First-principles data

GdLaCl6 (R3, no. 146) / r²SCAN (remark: the magnetic order is undecided) / maximum local magnetic moment: 6.95 μB / net magnetization: 0.29 T / energy gain of the FM state over the most stable alternative spin configuration: 0.0 meV per magnetic atom